Crystal & Theory & Remark & Rate constant k_hop(25 °C) per path, easiest direction [s⁻¹] & Rate constant k_hop(100 °C) per path, easiest direction [s⁻¹] & Rate constant k_hop(250 °C) per path, easiest direction [s⁻¹] & Rate constant k_hop(400 °C) per path, easiest direction [s⁻¹] \\
\hline
isolated Cu adatom on Cu(111) carrying one N atom per four surface atoms & transition-state theory on RPBE with r2SCAN+rVV10's prefactor & not checked against measurements; the added element's arrangement is assumed & 9.7 & 2400 & 1.2e+06 & 4e+07 \\
isolated Ru adatom on Ru(0001) with 0.25 ML of Co substituted into the surface layer & transition-state theory on PBEsol & not checked against measurements; the added element's arrangement is assumed & 44 & 6900 & 2.2e+06 & 5.3e+07 \\